Computed values

| Formula | Space group | Method | Average volume per atom [A^3/atom] |
|---|---|---|---|
| HLaS | P$\bar{6}$m2 | r²SCAN | 18 |